First-principles data

rev-vdW-DF2 gives the CH3CCHC(CH2)O + O → CH2CCHC(CH2)O + OH reaction with all species adsorbed on Mo(110) (remark: this method missed its lab check) an activation barrier from the separately adsorbed reactants of 1.49 eV.
RPBE ΔSCF on r2SCAN+rVV10 geometries gives a Si atom (bonded to N and 3 C) of intact adsorbed SiMe3(NMe2) on pristine C54 TiSi2(001) (adsorbed at a surface density of 0.64 × 10¹⁴ per cm²) (remark: its lab check passed, but had no case like this; the thin slab distorts; the surface is metastable, as it has a lower form; a bond of the surface opens; the hole is probably overscreened in this small cell) a core-level Si 2p3/2 binding energy (from the Fermi level, calibrated to one measured line) of 101.67 eV and a core-level Si 2p3/2 binding-energy shift (relative to the substrate's own line) of 2.59 eV.
DFT-HSE06 predicts that an O vacancy with one H inside, in amorphous InZnO (cation ratio In:Zn = 1:2) (average over sites) (remark: a learned potential made the glass; not checked against measurements) has a reaction energy per H of filling the vacancy from H2 gas (negative if favourable) (charge 0 when empty and +1 when filled, Fermi level at the conduction band minimum) of -0.59 eV and a reaction energy per H of filling the vacancy from H2 gas (negative if favourable) (charge +2 when empty and +1 when filled, Fermi level at the conduction band minimum) of -0.25 eV.
ωB97M-V/SMD//B3LYP-D4 gives aqueous SiF-Si at a corner of a ten-atom cage cut from silicon and capped with H, as on a (111) face (before any attack on the bond shown by the dash) a Si-Si Wiberg bond order (bond to the leaving group) of 0.96, an intrinsic atomic orbital charge on the central Si of 0.58 e, an intrinsic atomic orbital charge on the leaving Si of 0.20 e, a HOMO energy of -9.364 eV and a LUMO energy (may be a diffuse state) of -0.008 eV.
LAK gives interstitial H in a stack of amorphous HfO2 and amorphous SiO2 between TiN(001) electrodes with 1.7 more O per nm² (2.3 Å from the electrode's outer plane at interface 2 (with the amorphous SiO2), 8.6×10¹³ per cm²) (remark: one site in one model; not checked against measurements) a formation energy at the electrode's Fermi level (against H2 molecules) of 0.20 eV.
HISS gives a-In-Ga-O (In:Ga = 2:1) containing an H_i defect (remark: a learned potential made the glass; not checked against measurements; some of its traps are shallow in r2SCAN, and may ionise in a larger cell) a standard deviation over samples of the transition level (+1/-1, between each charge's most stable site) of 0.17 eV.
rev-vdW-DF2 gives the overall ALD reaction IrF6(g) + 3 CH3CH(CH3)OH(g) → Ir(s) + 3 CH3C(CH2)OH(g) + 6 HF(g) (remark: this method missed its lab check, putting depositions too far uphill) an electronic reaction energy of -2.35 eV, a reaction free energy with each gas at 1 bar (200 °C) of -6.15 eV, a reaction free energy with each gas at 1 bar (300 °C) of -6.88 eV and a reaction free energy with each gas at 1 bar (400 °C) of -7.61 eV.
r2SCAN on HSE06 geometries predicts that interstitial carbon in C in Fd-3m (charge +1, spin 1/2, about D2 symmetry, nucleus: C with 4 C at 1.49 to 1.55 Å, 2.23 Å from the atom with the most spin, mean of 4 alike) has a net spin on the atom (in its Voronoi cell) of 0.032 electrons.